Computed values

K2NiF4 (I4/mmm), +1.12% shear strain between [100] and [001] / LDA+U / net spin moment: 0.00 μB/atom